Simulation summary

A surface Zn atom (bonded to 4 O; 1.3 Å below the adsorbate-free surface's top heavy atom; one of 3 alike) beside the adsorbed product of the step O-H* + InEt3 → O-InEt2* + C2H6 on ZnO(0001) (wurtzite, hydroxylated, 5.6 bridging OH/nm²) (adsorbed at a surface density of 0.92 × 10¹⁴ per cm²) was studied in r²SCAN ΔSCF on r²SCAN+rVV10 geometries (remark: its lab check passed, but had no case like this; the slab has an unscreened polarization field; the slab's own field lowers the top's lines by roughly 0.2 eV against the substrate's; the product may have lower forms), where its ΔE$_B$(Zn 2p3/2) relative to the substrate line equals 0.57 eV and its initial-state contribution to the Zn 2p3/2 core-level shift relative to the substrate peak equals 0.38 eV.
Within RPBE, intergranular chlorine diffusion along the Σ3(111)[1-10] symmetrical tilt boundary in fcc iridium (remark: the same calculation in r2SCAN missed its lab check) is found to have a migration energy of the substitutional chlorine–iridium vacancy complex along [1-10] of 2.85 eV and a migration energy of the substitutional chlorine–iridium vacancy complex along [11-2] of 2.85 eV.
Antimony at the yttrium position in cubic Y$_2$O$_3$ (6-fold O-coordinated Y site, mean distance 2.28 Å, total magnetic moment 0 μB for q = 0 and 1 μB for q = -1, metastable configuration for q = 0) was studied in HSE (remark: one charge is never the lowest (negative U); one vibration describes it poorly; from an extrapolated curve; such values missed their lab check), where its Huang–Rhys S of the final charge state -1 after a vertical transition at the geometry of charge state 0 equals 90.
An ordered monolayer of the thiol C4H10S (R-SH → RS* + H*, R = butyl, H* on a surface anion) on pristine (110) surface of rutile GeO$_2$ was studied in r²SCAN+rVV10 on rev-vdW-DF2 geometries (remark: not checked against measurements; sensitive to the slab's thickness; a small difference, which magnifies errors), where its differential reaction energy per molecule from 2.80 to 3.74 molecules/nm² (negative = favorable) equals -0.8 eV.
Within HISS, the O interstitial near the interface between HfO$_2$/SiO$_2$ and Si$_{0.75}$Ge$_{0.25}$(001) strained to Si (0.0 Å into the Si0.75Ge0.25 from interface 1, the upper (001) face of Si0.75Ge0.25 against SiO2, bonded to 2 Si at charge 0, bonded to 2 Si at charge -2) (remark: one site in one model; one charge is only metastable; its rebonding leaves an atom further out short of a bond; not converged with the cell's size; the same calculation in HSE06 missed its lab check) is found to have a -1/-2 CTL relative to the Si$_{0.75}$Ge$_{0.25}$ VBM of 1.31 eV.
a single HF molecule on free-standing 1H-MoS$_2$ monolayer with a nearest top-bottom pair of S vacancies was studied in HSE06-D3(BJ) on r²SCAN+rVV10 geometries (remark: r2SCAN+rVV10 missed its lab check on the few such cases measured; the molecule can also react with the sheet), where its E$_{ad}$ at the equilibrium physisorption distance (negative means bound) equals -0.217 eV.
Within r²SCAN+rVV10, the etch step (*N)2SiF2 + CHF3(g) → (*N)SiF3 + *N(CHF2) (CHF3 breaking the Si-N back bond; once the site has reacted with 1 HF; the site also has a dative bond to *NH2) on F/NH-terminated β-Si$_3$N$_4$(0001) (6.0 F/nm², 6.0 NH/nm²) (cell area 1.50 nm²) is found to have a Si-F distance at the transition state (a bond that the reaction forms) of 1.73 Å, a N-C distance at the transition state (a bond that the reaction forms) of 2.51 Å, a scissile F–C bond length in the transition structure of 2.23 Å, a scissile Si–N bond length in the transition structure of 1.97 Å and a TS imaginary frequency (lower bound) of 243 cm^-1.
Within HSE06 ΔSCF on r²SCAN geometries, a Zn atom (neighbours O at 2.07, 2.10, 2.13 and 2.27 Å; H at 1.67 Å; nearest metal In at 2.80 Å; 1.67 Å from the defect) at an O vacancy with one H 4.2 Å away (charge -1; as H on metal; the missing O was bonded to 1 In and 3 Zn; the metals nearest to the vacant site are Ga at 1.5 Å, In at 1.8 Å, Zn at 2.5 Å, Zn at 2.6 Å and Zn at 3.3 Å) in amorphous In-Ga-Zn oxide (In:Ga:Zn = 1:1:4) (remark: not checked against measurements; a learned potential made the glass; metals trap two of the electrons, and in HSE06 such forms are almost never as stable as charge +1; without the cell's charged background, about 0.2 eV higher per unit of positive charge) is found to have a XPS chemical shift ΔE$_b$ of the Zn 2p level relative to its mean in the defect-free film of 0.32 eV.
Within HSE, Cl on C's site next to Ga on Si's site in 4H-SiC (P63mc) (4H polytype, charge -1, spin 1/2, on the hexagonal site of C and the hexagonal site of Si, about C1 symmetry, nucleus: C with 4 Si at 1.83 to 1.89 Å, 1.83 Å from the atom with the most spin) is found to have an A$_{iso}$(¹³C) of 22.5 MHz, an anisotropic ¹³C HFC A$_{aniso}$ (A∥ = A$_{iso}$ + 2A_aniso) of 2.88 MHz, a spin density integrated over the atom's Voronoi cell of 0.034 electrons, an integrated s spin density inside the atomic PAW sphere of 0.003 electrons and a l = 1 component of the spin population in the atom's PAW sphere of 0.010 electrons.
The band of the Si-O stretch of OH bonded to Hf and Si (one mode per cell) at the reacting site before the step O-HfCl3* + H → O-HfCl2* + HCl (earlier: HfCl4 binds at O-H and loses Cl as HCl) on α-cristobalite SiO2(101) with 4.9 single silanols per nm² (1.6 nm² cell) was studied in r²SCAN+rVV10 (remark: such values missed their lab check in r2SCAN+rVV10; less sure, as it couples to atoms that were held), where its wave number (harmonic) equals 829 cm^-1 and its harmonic frequency with H replaced by D equals 808 cm^-1.
Within LAK on r²SCAN geometries, a Zn atom (bonded to 4 O; 3.85 Å from the defect) at an O vacancy (charge 0; the missing O was bonded to 2 In and 1 Zn; nearest metals In at 2.0 Å, In at 2.1 Å, Zn at 2.6 Å, Zn at 2.8 Å and Zn at 3.4 Å) in amorphous indium zinc oxide with an atomic In:Zn ratio of 1:3 (remark: such values missed their lab check; a learned potential made the glass; it may ionize in a larger cell) is found to have an electric quadrupole interaction constant C_Q(⁶⁷Zn) of -16.8 MHz.
Boron at the gallium position paired with magnesium at the gallium position in wurtzite GaN (charge 0, C1 symmetry, atom: the defect's B, with 3 N as neighbours) was studied in r²SCAN, where its Einstein wavenumber ν̃_E in the stiffest direction with the remaining atoms held fixed equals 857 cm^-1, its Einstein wavenumber along the intermediate principal axis (all other atoms fixed) equals 761 cm^-1 and its Einstein wavenumber along the softest principal axis (all other atoms fixed) equals 631 cm^-1.
Within r²SCAN-D4/SMD//B3LYP-D4, the oxidative attack of H$_2$O$_2$ on the Ga–As bond of the Ga(OH)$_2$(H$_2$O)–AsH$_2$ cluster model of GaAs in water (+1 explicit H2O, [etchant] = 1 M, multi-step oxidation mechanism) (remark: this method missed its lab check; includes the metal's uptake of water; the metal may hold too few waters) is found to have a Gibbs energy of the first transition state relative to the separated reactants (Ga-O forms and Ga-O breaks, 25 °C) of 30.0 kJ/mol, a G(first intermediate) − G(separated reactants) at 25 °C (intermediate with the bond intact and a new non-water group on the metal) of 13.7 kJ/mol, a G(TS2, 3 H transfers) − G(separated reactants) at 25 °C of 63.6 kJ/mol, a Gibbs free energy change at 25 °C from the separated reactants to the second intermediate, with the bond intact and a new non-water ligand on the metal center of 29.1 kJ/mol and a third-transition-state Gibbs energy measured from the separated reactants, for formation of the As-O bond, breaking of the Ga-As and O-O bonds and transfer of H, 25 °C of 54.7 kJ/mol.
Within optB86b-vdW, a bilayer of GaSe-type Ga2SSe (Se-Ga-Ga-S from the bottom) on HfS2 in AbC AbbA stacking (sites lettered from the bottom, anions in capitals, strained to a common lattice) (remark: not checked against measurements) is found to have an absolute VBM position (referenced to the vacuum above) of -6.245 eV and a conduction-band minimum (CBM) measured from the upper-surface vacuum level of -5.474 eV.
The band of the skeletal bend at OH bonded to Ga and In (mixed with the skeletal bend at C bonded to three C and N; In-O stretch of OH bonded to Ga and In; one mode per cell) at the reacting site before the step O-SiH2(NHtBu)* + H2O → O-SiH2(OH)* + tBuNH2 (earlier: SiH2(NHtBu)2 binds at O-H and loses NHtBu as tBuNH2) on amorphous InGaZnO4 with 6.9 OH per nm² (1.2 nm² cell) was studied in GGA-PBEsol (remark: such values missed their lab check in r2SCAN+rVV10; one small patch, and a learned potential made the glass; less sure, as it couples to atoms that were held), where its wave number (harmonic) equals 348 cm^-1.
Cobalt at the lanthanum position in hexagonal La$_2$O$_3$ (P-3m1) (charge 0, spin 2, about Cs symmetry, nucleus: La with 7 O at 2.33 to 2.76 Å, 3.34 Å from the atom with the most spin, mean of 2 alike) was studied in HSE, where its spin density integrated over the atom's Voronoi cell equals -0.001 electrons, its l = 1 component of the spin population in the atom's PAW sphere equals 0.001 electrons and its d-orbital spin population in the atom's PAW sphere equals -0.002 electrons.